DFT results

monoclinic hafnia [P2_1/c], (Sr_{Hf} + S_{O}) complex, most favourable atomic arrangement for each defect charge
functional: hybrid DFT (HSE06)
remark: not checked against measurements
lowest of the three principal elastic dipole components, charge +2, Fermi level pinned to the VBM (positive = lattice dilation): 17.6 eV
second-largest principal value of the elastic dipole tensor P_ij at q = +2 with the Fermi level at the valence band edge (positive sign for expansion): 26.5 eV
largest principal value of the elastic dipole tensor in charge state +2 with the Fermi level at the VBM (positive for lattice expansion): 30.7 eV

bixbyite indium(III) oxide [Ia-3], point defect Ag_{In}, charge +1, spin 1/2, on the In site with 6 O at a mean 2.18 Å, about Ci symmetry, nucleus: In with 6 O at 2.12 to 2.26 Å, 3.34 Å from the atom with the most spin, mean of 2 alike
functional: DD-PBE0 on HSE06 geometries
¹¹⁵In nuclear quadrupole coupling constant: 145 MHz
spin density integrated over the atom's Voronoi cell: -0.001 electrons